At the r2SCAN level, MnMoP2 [P63/mmc, no. 194] (remark: doubtful) shows a spin polarisation near the Fermi level of -34.72 %. According to AM05, UCo5Si3 [P4/mmm] (+2.25% biaxial strain in the (001) plane, other dimensions held) has a spin polarisation near the Fermi level of 30.51 %. According to PBEsol, Rb2VBr5 [I4mm] (-1.6% uniaxial strain along [001]) has a spin polarisation near the Fermi level of 100 %, a maximum local spin moment of 1.864 μ_B, a ΔE vs. the undeformed cell of 0.228 meV/atom and a uniaxial stress (+ tensile, − compressive) of -0.125 GPa. According to r2SCAN, VO2 [Cmcm] (+2.25% biaxial strain in the (001) plane, other dimensions held) has a spin polarisation near the Fermi level of 99.94 % and a maximum local spin moment of 1.756 μ_B. According to HISS, CoPt7 [Fm-3m] (+2% biaxial strain in the (001) plane) has a spin polarisation near the Fermi level of -33.74 % and a maximum local spin moment of 2.570 μ_B. According to OFR2, Ce2Se2BrCl [P-4m2] (+2% uniaxial strain along [001], other dimensions held) has a spin polarisation near the Fermi level of 99.90 %, a maximum local spin moment of 0.938 μ_B, a ΔE vs. the undeformed cell of 3.302 meV/atom and a uniaxial stress (+ tensile, − compressive) of 2.577 GPa. At the PBEsol level, IrMn7 [Fm-3m] (remark: doubtful) shows a spin polarisation near the Fermi level of 6.49 %. According to rev-vdW-DF2, V3S2Se4 [P3m1, no. 156] (in the Mo3S2Se4 lattice) (remark: doubtful) has a spin polarisation near the Fermi level of -18.52 %. According to PBEsol, CuZrF6 [R-3, no. 148] has a spin polarisation near the Fermi level of -99.61 % and a maximum local spin moment of 0.777 μ_B. At the r2SCAN level, RuRhNi2Cu8 [I4/mmm, no. 139] (remark: doubtful) shows a spin polarisation near the Fermi level of -3.68 %. At the r2SCAN level, MnCr6Al6 [Immm, no. 71] (remark: doubtful) shows a spin polarisation near the Fermi level of 7.14 %. According to LDA, Co7Sn [Fm-3m] has a spin polarisation near the Fermi level of -67.64 % and a maximum local spin moment of 1.698 μ_B. At the LDA+U level, CuSnF6 [P-31c, no. 163] shows a spin polarisation near the Fermi level of -100 % and a maximum local spin moment of 0.747 μ_B. At the PBEsol level, Cu4Ni2SiGeO10 [Cm, no. 8] (+2.25% uniaxial deformation along [001], cell otherwise fixed) shows a spin polarisation near the Fermi level of -9.19 % and a maximum local spin moment of 1.538 μ_B. At the WC level, YCoF6 [R-3] shows a spin polarisation near the Fermi level of -100 % and a maximum local spin moment of 3.127 μ_B. According to LDA, Pt4NiHg [P4/mmm, no. 123] (remark: doubtful) has a spin polarisation near the Fermi level of -9.38 %. At the r2SCAN level, In3TiSn2O6 [C2/m] (C2/m order with 67% unlike pairs) (remark: doubtful) shows a spin polarisation near the Fermi level of -8.03 %. At the r2SCAN level, MnFe5CoGe [P2/m, no. 10] (biaxial ε∥ = +2%, (100) plane) shows a spin polarisation near the Fermi level of -32.22 %, a maximum local spin moment of 2.979 μ_B, a ΔE vs. the undeformed cell of 10.33 meV/atom and an average in-plane normal stress (+ tensile, − compressive) of 6.739 GPa. According to PBEsol, CdCeCu2 [P63/mmc, no. 194] (remark: doubtful) has a spin polarisation near the Fermi level of 13.39 %. At the PBEsol level, FeCo4Pd8 [C2/m] (at 8 GPa) shows a spin polarisation near the Fermi level of -61.55 % and a maximum local spin moment of 3.007 μ_B. According to rev-vdW-DF2, VPt3Se6Te2 [P3m1, no. 156] (-1% uniaxial deformation along [11-20]) has a spin polarisation near the Fermi level of 45.02 %, a maximum local spin moment of 1.665 μ_B, a ΔE vs. the undeformed cell of 0.535 meV/atom and a uniaxial stress (+ tensile, − compressive) of -0.762 GPa. At the BLYP level, NaCrF6 [Fm-3m, no. 225] (in the NaMoF6 lattice) shows a spin polarisation near the Fermi level of 100 % and a maximum local spin moment of 0.937 μ_B. According to PBEsol, Ni2Cu4Al [R3m, no. 160] (remark: doubtful) has a spin polarisation near the Fermi level of -22.42 %. According to PBEsol, MnFe3In4 [P4/mmm, no. 123] has a spin polarisation near the Fermi level of -64.65 %, a maximum local spin moment of 2.983 μ_B, a μ_orb of the most magnetic element of 0.023 μ_B, a GH of 37.49 GPa, a Hill-averaged Young's modulus of 100.3 GPa and a C11 of 166.6 GPa. According to HSE06, CeIrAl4Sn2 [P4/mmm, no. 123] has a spin polarisation near the Fermi level of -7.91 % and a maximum local spin moment of 0.980 μ_B. At the r2SCAN+rVV10 level, Mn4AuC2As [P-6m2, no. 187] shows a spin polarisation near the Fermi level of -15.03 % and a maximum local spin moment of 2.709 μ_B. According to PBEsol, CeYLi4In2 [P4/mmm, no. 123] (in the CeYAg4In2 lattice) has a spin polarisation near the Fermi level of 80.10 %. According to PBEsol, Zr4Co3NiSi4 [I-42m] (+1.5% biaxial strain in the (001) plane) (remark: doubtful: the smearing may have much effect on the result) has a spin polarisation near the Fermi level of -15.78 % and a maximum local spin moment of 0.470 μ_B. At the HSEsol level, TiFe6Ge4Si2 [P6/mmm, no. 191] (+3% uniaxial deformation along [1-100], cell otherwise fixed) shows a spin polarisation near the Fermi level of 3.92 %. According to PBEsol, Fe5CoZn2 [Pbam, no. 55] (remark: doubtful: two programs disagree under PBEsol) has a spin polarisation near the Fermi level of -21.27 %. According to AM05, Cr5Ir [P4/mmm, no. 123] (biaxial ε∥ = +1.5%, (001) plane) (remark: doubtful: the smearing may have much effect on the result) has a spin polarisation near the Fermi level of 0.96 % and a maximum local spin moment of 0.178 μ_B. At the PBEsol level, NaRhF6 [R-3, no. 148] shows a spin polarisation near the Fermi level of -100 % and a maximum local spin moment of 0.928 μ_B.